Computed values

Crystal; System; Method; Remark; Initial-state ΔBE(Zn 1s) vs. the Zn mean in the defect-free film [eV]; Initial-state ΔBE(Zn 1s) vs. the same atom without the defect [eV]
melt-quenched amorphous InGaZnO₄ (quench rate 3 K/ps); "Zn atom (neighbours O at 1.96, 2.01, 2.07, 2.15 and 2.16 Å; nearest metal Ga at 2.71 Å; 2.9 Å from the defect) at interstitial H (charge +1; as a hydroxyl; nearest metals In at 2.6 Å, Zn at 2.6 Å, In at 2.6 Å, Ga at 2.7 Å and Zn at 2.9 Å)"; r2SCAN; "not checked against measurements; a learned potential made the glass; includes a lasting rearrangement of the glass; without the cell's charged background, about 0.2 eV higher per unit of positive charge; with the core hole its sign may differ"; -0.29; -0.57